DFT results

formula & case & method & remark & result \\
\hline
adsorbate-free Pt(111) surface & ordered monolayer of the carboxylic acid C12H22O2 (R-COOH → RCOO* + ½ H2, R = undec-10-enyl), Γ = 5 molecules nm⁻², 1/cell & optB88-vdW on rev-vdW-DF2 geometries & not checked against measurements & reaction energy per molecule (from the uncoated surface and the gas, negative if favourable) -1.48 eV \\
uncovered (0001) surface of the hexagonal phase of La$_2$O$_3$ & ordered monolayer of the amine C10H6F17N (R-NH2 → RNH2*, R = 1H,1H,2H,2H-perfluorodecyl), Γ = 3.74 molecules nm⁻², 2/cell & BEEF-vdW on rev-vdW-DF2 geometries & not checked against measurements & reaction energy per molecule (from the uncoated surface and the gas, negative if favourable) -1.38 eV \\
adsorbate-free Ta(110) surface & ordered monolayer of the thiol C18H38S (R-SH → RS* + ½ H2, R = octadecyl), Γ = 4.35 molecules nm⁻², 1/cell & optB88-vdW on rev-vdW-DF2 geometries & not checked against measurements & reaction energy per molecule (from the uncoated surface and the gas, negative if favourable) -4.72 eV \\
diamond(111) fully terminated by H, one H per top-layer C atom & ordered monolayer of the alkene C12H7F17 (C-H* + R-CH=CH2 → C-CH2CH2R*, R = 1H,1H,2H,2H-perfluorodecyl), Γ = 3.65 molecules nm⁻², 2/cell & optB88-vdW on rev-vdW-DF2 geometries & not checked against measurements & reaction energy per molecule (from the uncoated surface and the gas, negative if favourable) -1.41 eV \\
adsorbate-free Ir(111) surface & ordered monolayer of the carboxylic acid C7H6O2 (R-COOH → RCOO* + ½ H2, R = phenyl), Γ = 4.49 molecules nm⁻², 2/cell & optB88-vdW on rev-vdW-DF2 geometries & not checked against measurements; a thicker slab probably binds a little more strongly & reaction energy per molecule (from the uncoated surface and the gas, negative if favourable) -1.27 eV \\
adsorbate-free Re(0001) surface & ordered monolayer of the thiol C8H18S (R-SH → RS* + ½ H2, R = octyl), Γ = 4.36 molecules nm⁻², 2/cell & rev-vdW-DF2 & not checked against measurements & reaction energy per molecule (from the uncoated surface and the gas, negative if favourable) -2.64 eV; reaction energy per area (from the uncoated surface and the gas, negative if favourable) -11.5 eV/nm²; work function of the uncoated surface 5.28 eV \\
unfunctionalized GaN(10$\bar{1}$0) & ordered monolayer of the carboxylic acid C11H5F17O2 (R-COOH → RCOO* + H*, R = 1H,1H,2H,2H-perfluorodecyl, H* on a surface anion), Γ = 2.43 molecules nm⁻², 2/cell & r2SCAN+rVV10 on rev-vdW-DF2 geometries & not checked against measurements & reaction energy per molecule (from the uncoated surface and the gas, negative if favourable) -4.57 eV \\
bare wurtzite ZnO(10$\bar{1}$0) & ordered monolayer of the carboxylic acid C13H10O2 (R-COOH → RCOO* + H*, R = biphenyl-4-yl, H* on a surface anion), Γ = 3.98 molecules nm⁻², 2/cell & optB88-vdW on rev-vdW-DF2 geometries & not checked against measurements & reaction energy per molecule (from the uncoated surface and the gas, negative if favourable) -3.12 eV \\